DFT results

| compound | space group | system | experiment | functional | remark | result |
|---|---|---|---|---|---|---|
| In4As3Sb | Amm2, orthorhombic | - | - | PBEsol | metallic, and in good metals electrons carry most of the heat; the lattice part leaves out scattering by electrons, so may be too high | lowest zone-centre optic mode frequency (negative when imaginary) 32.85 cm-1; average κL at 300 K 10.92 W/(m K); lattice thermal conductivity (κxx + κyy + κzz)/3 at 300 K with one isotope per element 10.95 W/(m K) |
| InB4P3As2 | R3m, rhombohedral | under 1.5 GPa pressure | - | SevenNet-0 (machine-learned potential) | - | lowest zone-centre optic mode frequency (negative when imaginary) -29.70 cm-1 |
| SnSe2 | R-3m | - | - | HSE06+D3(BJ) | - | lowest zone-centre optic mode frequency (negative when imaginary) 112.5 cm-1 |
| L12 CrPd3 | - | shear strain of +4.5% between the [110] and [001] directions | - | r²SCAN | not the ground state | lowest zone-centre optic mode frequency (negative when imaginary) 131.1 cm-1 |
| wurtzite BAs | P63mc | - | BAs (zincblende, F-43m): thermal conductivity = 1000 W/(m K) (single crystal, grown by CVT with NH4I), thermal conductivity = 1300 W/(m K) (single crystal, 298 K) | PBEsol | - | lowest zone-centre optic mode frequency (negative when imaginary) 130.2 cm-1; average κL at 300 K 924.7 W/(m K); phonon thermal conductivity perpendicular to the c-axis at 300 K 988.1 W/(m K); c-axis lattice thermal conductivity at 300 K 798.0 W/(m K); lattice thermal conductivity (κxx + κyy + κzz)/3 at 300 K with one isotope per element 1049 W/(m K) |
| CuMn2SnO6 | R3, rhombohedral | - | - | PET-OMat-S (machine-learned potential) | - | lowest zone-centre optic mode frequency (negative when imaginary) 123.1 cm-1 |
| magnesium hexafluorotitanate | R-3, rhombohedral | - | - | revPBE0+SOC | - | lowest zone-centre optic mode frequency (negative when imaginary) 39.67 cm-1 |
| AgZnAsSe4 | I-4, tetragonal | - | - | r²SCAN | - | lowest zone-centre optic mode frequency (negative when imaginary) 45.38 cm-1 |